Simulation summary

Crystal & Space group & System & Method & Volume [Å³ per atom] \\
\hline
tetragonal hafnium zirconate (HfZrO₄) & P-4m2, No. 115 & +4.5% biaxial strain in the (001) plane & PET-OMat-S+D3(BJ) (machine-learned potential) & 12.0 \\